Simulation summary

According to r2SCAN+rVV10, the reaction Al-O + H2 → Al-H + H-O of one molecule with one Al-O bond in Zr₂Al₂O₇ in non-crystalline form (at one 1.83 Å bond picked as typical, with the attacked Al bonded to 5 O, and the leaving O to 2 Al and 1 Zr at angles of 105° and 152° to the bond) (remark: this method missed its lab check on reaction energies; a learned potential made the glass; other bonds change too; the search is unsure in glasses with a metal) has a reaction energy (from the free gas and the empty glass, negative if favourable) of 1.50 eV.

At the HSE06//r2SCAN+rVV10 level, the removal of one surface atom as GeBr2(g) on (2×1) Ge(100) with H on every dimer atom, one each, after 3.1 nm⁻² of the H is displaced by Br (1.28 nm² cell) (remark: not checked against measurements; an upper bound) shows a removal energy (at the easiest site found, with any ligands taken from the surface) of 3.71 eV.

At the PBEsol ΔSCF on r2SCAN+rVV10 geometries level, a surface Zn atom (bonded to 3 S, and to O of the adsorbate; 0.3 Å below the adsorbate-free surface's top heavy atom) beside intact adsorbed EtOH on bare zinc-blende ZnS(110) (coverage 0.82 per nm²) (remark: its lab check passed, but had no case like this; its calibration, in a metal, may not carry over) shows a core-level Zn 2p3/2 binding energy (from the vacuum level of the adsorbate-free surface, calibrated to one measured line) of 1027.03 eV.

At the rev-vdW-DF2 level, Ru(CH₂CHCHCH₂)(CO)₃ adsorbed on Ru(0001) with a precoverage of 1.9 CH₂CHCHCH₂ nm⁻² (1.59 nm² cell) (remark: this method missed its lab check on clean surfaces; a ligand is bound by another atom than usual) shows an adsorption energy (negative if bound) of -4.00 eV and a change in adsorption energy from the clean surface (positive if weaker) of 0.23 eV.